First-principles data

| formula | symmetry | system | method | remark | result | measured |
|---|---|---|---|---|---|---|
| Ni2PPd | Cmcm | (001) slab, 13.0 Å thick layer | r²SCAN+rVV10 | - | WF 4.18 eV | - |
| Ni8Ru | I4/mmm | (110) slab, 10.5 Å thick layer | HSE | - | max. atomic spin moment m_s 1.694 Bohr magnetons | - |
| CuIrO3 | C2/m | - | r²SCAN | - | V/N 11.3 Å^3/atom | - |
| Cd4S5Zn | I-4 | - | PBEsol+D3 | doubtful: it includes the strain energy of another functional's geometry | heat of formation -0.71 eV/atom | - |
| CdMgSTe | R3m | (11-20) slab, 10.8 Å thick layer | N12 | - | electron affinity 3.53 eV | - |
| Ga8NP7 | R3 | neutral Ga vacancy (site 4 of 4), vs. pure elements, 32 atoms/cell | PET-OMAD-S (machine-learned potential) | - | energy of formation 3.44 eV | - |
| Cd3MgS3Se | P3m1 | neutral S vacancy (site 1 of 3), vs. pure elements, 32 atoms/cell | PET-OMat-S (machine-learned potential) | - | energy of formation 3.52 eV | - |
| CGeSi2 | Cm | - | vdW-DF3-opt2 | - | density of states within about 0.2 eV of the Fermi energy 0.094 states/eV per atom | - |
| Cu3F4H2O2 | P21/c | - | r²SCAN | not the ground state; doubtful | calculated width of the largest electronic gap close to E_F 1.105 eV; calculated energy gap between occupied and unoccupied states 1.105 eV | - |
| Ca4PdAu2Ag | R-3m | (11-20) surface, 7.6 Å film | GGA-PBEsol | - | WF 2.99 eV | - |
| Ni4Ga3Ge | R3 | neutral Ga-on-Ni antisite (next to 6 Ga, 1 Ge and 6 Ni), 32-atom cell | r²SCAN+rVV10 | - | density of states within about 0.4 eV of the Fermi energy 0.316 states/eV per atom | - |
| AlRuZr | Cmcm | - | PBEsol+DMFT | - | maximum dynamically screened moment of a d shell in the paramagnetic state 0.045 Bohr magnetons; maximum short-time (τ = 0) d-shell moment 1.466 Bohr magnetons | - |
| O2Sn | P-3m1 | nanosheet, 1-layer | rev-vdW-DF2 | - | electron affinity 6.00 eV | O2Sn (P42/mnm): electron affinity = 4.5 eV |
| CoPdTiZr | P4mm | (110) slab, 8.3 Å thick layer | MS-PBEl | - | WF 3.74 eV | - |
| Al3GaI4S4 | Cm | - | r²SCAN+D3(BJ) | - | m_h* (harmonic average over directions) 0.792 m_e; G_H 12.66 GPa; isotropic Young's modulus in the Voigt–Reuss–Hill (VRH) scheme 30.88 GPa; GaSI–AlSI mixing energy (Pmn21 endmembers as reference) 0.667 meV per atom; Voigt-Reuss-Hill Poisson ratio ν_VRH 0.219 | - |
| theta-Al2O3 | - | - | LDA | - | calculated width of the largest electronic gap close to E_F 4.688 eV; calculated energy gap between occupied and unoccupied states 4.688 eV | band gap = 7.4 eV (θ) |
| AgBPdPt | R3m | - | GGA-PBEsol | - | density of states within about 0.4 eV of the Fermi energy 0.243 states/eV per atom | - |
| Ga6N8SnZn | Pm | neutral Ga self-interstitial, vs. pure elements, 32 atoms/cell | PET-OMat-S (machine-learned potential) | - | energy of formation 5.23 eV | - |
| CuPdScSn | F-43m | Si incorporated on the Sn sublattice, 1 of 8 replaced | HSE | - | density of states within about 0.4 eV of the Fermi energy 0.245 states/eV per atom | - |
| Ir2Sn3 | C2/c | (010) slab, 9.0 Å thick layer | LDA | doubtful: it includes the strain energy of another functional's geometry | specific surface energy 1.34 J m-2 | - |
| GaIn4Se2Te3 | R-3m | (11-20) slab, 6.3 Å thick layer | GGA-PBEsol | - | WF 4.58 eV | - |
| Ga2MgO4 | R3m | - | EV93 | - | average ε_∞ 3.596; mean long-wavelength refractive index 1.896; optical anisotropy Δn (n_e − n_o) -0.038 | Ga2MgO4 (spinel, Fd-3m): refractive index = 2 (single crystal, at 300 nm, ellipsometry) |
| Ir3RuSi2 | Pmc21 | Pt incorporated on the Ir sublattice (next to 6 Ir, 2 Ru and 5 Si), 1 of 12 replaced | r²SCAN | - | density of states within about 0.4 eV of the Fermi energy 0.457 states/eV per atom | - |
| Ga3Nb3Sb3Ti7 | P-62m | - | AM05 | - | density of states within about 0.4 eV of the Fermi energy 0.865 states/eV per atom | - |